r²SCAN gives Cu2InGaS4 (I-4) a ΔHf of -0.67 eV/atom.
Slack's formula on r2SCAN's elastic constants predicts that Cu2CdSn3S8 (R-3m) has a κ_lat at 300 K from Slack's equation of 1.8 W/mK.